According to hybrid DFT (HSE06), tetragonal CsRb₂TcO₄ (I4̄) has a density of 4.190 g cm⁻³, a cell parameter a of 6.417 Å and a length of lattice vector c of 8.965 Å.
At the DFT (r2SCAN) level, orthorhombic ScPt (Cmcm) shows a density of 10.73 g cm⁻³, a mean nearest-neighbour distance of 2.694 Å, a cell parameter a of 3.405 Å, a lattice constant b of 9.913 Å, a length of lattice vector c of 4.404 Å and a Sc-site bond length averaged over the 7 nearest neighbours of 2.809 Å.
At the DFT (r2SCAN) level, BaCaY4O8 (F-43m) shows a density of 4.683 g cm⁻³, a mean nearest-neighbour distance of 2.299 Å, a cell parameter a of 9.787 Å, a mean bond length at the Ba site for 4-fold coordination of 2.474 Å and a mean bond length at the Ca site for 4-fold coordination of 2.336 Å.
At the DFT (r2SCAN) level, cubic LiTaOsSn (F4̄3m) shows a density of 13.07 g cm⁻³, a mean nearest-neighbour distance of 2.737 Å, a cell parameter a of 6.321 Å and a Sn-site bond length averaged over the 8 nearest neighbours of 2.737 Å.
At the DFT (r2SCAN) level, trigonal Ti₃VC₂Sn₂ (P3m1) shows a density of 6.522 g cm⁻³, a mean nearest-neighbour distance of 2.308 Å, a cell parameter a of 3.156 Å, a length of lattice vector c of 13.46 Å and an average first-shell bond length around the Sn site of 3.003 Å.
At the DFT (r2SCAN) level, orthorhombic MgZn₃S₃Te (Amm2) shows a density of 4.092 g cm⁻³, a mean nearest-neighbour distance of 2.382 Å, a cell parameter a of 3.993 Å, a lattice constant b of 8.002 Å, a length of lattice vector c of 11.28 Å and a mean bond length at the S site for 4-fold coordination of 2.402 Å.
At the DFT (r2SCAN) level, hexagonal ScCu₂ (P6/mmm) shows a density of 6.190 g cm⁻³, a mean nearest-neighbour distance of 2.561 Å, a cell parameter a of 4.181 Å, a length of lattice vector c of 3.049 Å and a Cu-site bond length averaged over the 3 nearest neighbours of 2.414 Å.
At the DFT (PBEsol) level, tetragonal Ba₂SrAg (P4mm) shows a density of 4.579 g cm⁻³, a mean nearest-neighbour distance of 3.543 Å, a cell parameter a of 4.027 Å, a length of lattice vector c of 10.51 Å and an Ag-site bond length averaged over the 8 nearest neighbours of 3.401 Å.